With r2SCAN, we obtain for In₂CN₂O₂ (space group P6₃/mmc) a wavenumber of the lowest-lying optical phonon at the Brillouin zone centre (negative if imaginary) of 19.20 cm⁻¹, an average ε∞ of 4.386, an isotropically averaged refractive index n(λ → ∞) of 2.094 and a signed birefringence (nε − nω) of 0.392. With PBEsol, we obtain for W₂GaC (space group R3m) a wavenumber of the lowest-lying optical phonon at the Brillouin zone centre (negative if imaginary) of 99.06 cm⁻¹. With PBEsol, we obtain for Ag₄InBi₃Sb₄ (space group Pm) a wavenumber of the lowest-lying optical phonon at the Brillouin zone centre (negative if imaginary) of 11.02 cm⁻¹. With MACE-MPA-0 (machine-learned potential), we obtain for NaCeS₂ (space group R-3m) a wavenumber of the lowest-lying optical phonon at the Brillouin zone centre (negative if imaginary) of 110.0 cm⁻¹. With PBEsol, we obtain for HfNb2C3 (space group P-3m1) a wavenumber of the lowest-lying optical phonon at the Brillouin zone centre (negative if imaginary) of 96.52 cm⁻¹. Calculations on wurtz-stannite AgCd2GaSe4 (space group Pmn21) with MACE-MPA-0 (machine-learned potential) yield a wavenumber of the lowest-lying optical phonon at the Brillouin zone centre (negative if imaginary) of 31.50 cm⁻¹. With SOGGA11, we obtain for Cd₃ZnO₄ (space group Pm) (+5.4% shear strain between [001] and [010]) a wavenumber of the lowest-lying optical phonon at the Brillouin zone centre (negative if imaginary) of 43.29 cm⁻¹. Calculations on Ag₅Sn₂ (space group P4/mmm) with MACE-MPA-0 (machine-learned potential) yield a wavenumber of the lowest-lying optical phonon at the Brillouin zone centre (negative if imaginary) of 49.89 cm⁻¹. With PBEsol, we obtain for Ge₂SnS₂Se (space group P3m1) a wavenumber of the lowest-lying optical phonon at the Brillouin zone centre (negative if imaginary) of 59.11 cm⁻¹. With PET-OMat-S (machine-learned potential), we obtain for In₃Al₃P₅As (space group Cm) (on the lattice of In3Al3P5Sb) a wavenumber of the lowest-lying optical phonon at the Brillouin zone centre (negative if imaginary) of 59.50 cm⁻¹. Calculations on Ag4TeSe (space group P4mm) with LDA yield a wavenumber of the lowest-lying optical phonon at the Brillouin zone centre (negative if imaginary) of -25.59 cm⁻¹. Calculations on Mo3S5Se (space group R3) (on the lattice of Zr3S5Se) with rVV10 yield a wavenumber of the lowest-lying optical phonon at the Brillouin zone centre (negative if imaginary) of -37.62 cm⁻¹. Calculations on V₇Cr (space group I4/mmm) (+3% biaxial strain in the (001) plane) with PBEsol yield a wavenumber of the lowest-lying optical phonon at the Brillouin zone centre (negative if imaginary) of 148.3 cm⁻¹. Calculations on Y₂Ag₂Ga (space group Cmmm) with r2SCAN yield a wavenumber of the lowest-lying optical phonon at the Brillouin zone centre (negative if imaginary) of 60.23 cm⁻¹. Calculations on Hg₅Se₃Te₂ (space group R3m) (on the lattice of Cd5Se3Te2) with r2SCAN yield a wavenumber of the lowest-lying optical phonon at the Brillouin zone centre (negative if imaginary) of 13.47 cm⁻¹. Calculations on In₂Al₂PSb₂As (space group C2) with HSE06 yield a wavenumber of the lowest-lying optical phonon at the Brillouin zone centre (negative if imaginary) of 63.93 cm⁻¹. Calculations on In₄AlAs₃Sb₂ (space group R3m) with r2SCAN yield a wavenumber of the lowest-lying optical phonon at the Brillouin zone centre (negative if imaginary) of 28.88 cm⁻¹. With MACE-MPA-0 (machine-learned potential), we obtain for CsLiCdO2 (space group C2/m) a wavenumber of the lowest-lying optical phonon at the Brillouin zone centre (negative if imaginary) of 38.72 cm⁻¹. Calculations on Y3LuB4 (space group Cm) with r2SCAN yield a wavenumber of the lowest-lying optical phonon at the Brillouin zone centre (negative if imaginary) of 111.6 cm⁻¹. Calculations on Mo3SnS7Te (space group P3m1) (+1% uniaxial strain along [1-100]) with rVV10 yield a wavenumber of the lowest-lying optical phonon at the Brillouin zone centre (negative if imaginary) of 12.92 cm⁻¹. With PBEsol, we obtain for YHOSe (space group P2₁/m) (-1.5% biaxial strain in the (001) plane) a wavenumber of the lowest-lying optical phonon at the Brillouin zone centre (negative if imaginary) of 91.26 cm⁻¹. With PBEsol, we obtain for MgLiTe₂ (space group Amm2) a wavenumber of the lowest-lying optical phonon at the Brillouin zone centre (negative if imaginary) of 39.12 cm⁻¹. With r2SCAN, we obtain for Zr5Cr (space group Cmmm) a wavenumber of the lowest-lying optical phonon at the Brillouin zone centre (negative if imaginary) of 39.90 cm⁻¹. Calculations on ZnCuSn₂P₃Sb (space group P1) with PET-OMAD-S (machine-learned potential) yield a wavenumber of the lowest-lying optical phonon at the Brillouin zone centre (negative if imaginary) of 61.22 cm⁻¹. Calculations on vanadium phosphide (space group I4₁md) with LDA yield a wavenumber of the lowest-lying optical phonon at the Brillouin zone centre (negative if imaginary) of 236.4 cm⁻¹. With r2SCAN+D3(BJ)-ATM, we obtain for Rb₂H₂Te (space group C2/c) a wavenumber of the lowest-lying optical phonon at the Brillouin zone centre (negative if imaginary) of -49.97 cm⁻¹, an average ε∞ of 3.298 and an isotropically averaged refractive index n(λ → ∞) of 1.816. With MACE-MPA-0 (machine-learned potential), we obtain for Ta₄Cr (space group R-3m) a wavenumber of the lowest-lying optical phonon at the Brillouin zone centre (negative if imaginary) of 109.5 cm⁻¹. With PBEsol, we obtain for NaGeO₆I (space group P312) (-3% biaxial strain in the (0001) plane) a wavenumber of the lowest-lying optical phonon at the Brillouin zone centre (negative if imaginary) of 153.3 cm⁻¹. Calculations on InAlO3 (space group Pm-3m) with PBEsol yield a wavenumber of the lowest-lying optical phonon at the Brillouin zone centre (negative if imaginary) of -313.1 cm⁻¹. Calculations on AuTlBr₄ (space group C2/m) (-2.25% biaxial strain in the (010) plane) with LDA (remark: doubtful: differences from other cells or methods may come from unequal k-meshes, smearings or other settings) yield a wavenumber of the lowest-lying optical phonon at the Brillouin zone centre (negative if imaginary) of 39.77 cm⁻¹. Calculations on Sc₃GaN₄ (space group I4/mmm) (at 7.5 GPa) with PBEsol yield a wavenumber of the lowest-lying optical phonon at the Brillouin zone centre (negative if imaginary) of 137.0 cm⁻¹. With optB88-vdW, we obtain for LaPd2In (space group R-3m) a wavenumber of the lowest-lying optical phonon at the Brillouin zone centre (negative if imaginary) of 73.06 cm⁻¹.